Simulation summary

Compound & Space group & System & Theory & Thermopower magnitude at an electron density of 10¹⁸ cm⁻³ from the same model [uV/K] & Electron density-of-states effective mass (HSE06) [m₀] \\
\hline
rhombohedral AlSbO$_3$ & R3m & - & PBEsol, with HSE06's band energies & 450 & 0.95 \\
YGaN2 & Pmc21 & - & PBEsol, with HSE06's band energies & 290 & 0.28 \\
tetragonal Ag$_2$ZnSiTe$_4$ & I$\bar{4}$ & carriers: electrons & PBEsol, with HSE06's band energies & 210 & 0.14 \\
orthorhombic ordered Sc$_{0.5}$Ga$_{0.5}$N & Pmc2$_1$ & - & PBEsol, with HSE06's band energies & 320 & 0.33 \\